## Co (P6<sub>3</sub>/mmc), [0001] step on the (10-10) surface, one-layer step derived from non-reconstructed vicinal (2-1-10), 3.7 Å terraces capped by a narrowly spaced plane pair, energetically preferred edge termination at the PBEsol level, its lowest-coordination site being Co with 7 nearest neighbors
DFT (PBEsol) results
remark: such dipoles came out smaller than the few measured ones
step dipole moment per repeat unit (positive when it reduces the work function): 0.153 D